First-principles data

Within PBEsol, a Zn-on-Cu substitution in CuSc₂Si₃ (space group Fmmm, #69) (substitution level 1/6) is found to have an electronic density of states near the Fermi level (within about 0.4 eV) of 0.331 states/eV per atom.

Within r2SCAN, Si substituting for Ga (next to 11 Co and 1 Ga) in Co13Ga3 (space group Amm2) (1 in 6) is found to have an electronic density of states near the Fermi level (within about 0.4 eV) of 0.707 states/eV per atom, a spin polarisation in the vicinity of the Fermi level of -56.72 %, a M_tot per cell of 41.13 μ_B and a largest atomic spin magnetic moment of 1.843 μ_B.

Within MS-PBEl, a neutral missing Pd atom (site 2 of 3) in Al₆AuPd₅ (space group P2/m, #10) (supercell of 24 atoms) is found to have an electronic density of states near the Fermi level (within about 0.4 eV) of 0.279 states/eV per atom.

Within r2SCAN, a neutral missing C atom (next to 2 Hf and 4 Ti) in Hf₂Ti₃C₂N₃ (space group Imm2, #44) (supercell of 50 atoms) is found to have an electronic density of states near the Fermi level (within about 0.4 eV) of 0.337 states/eV per atom.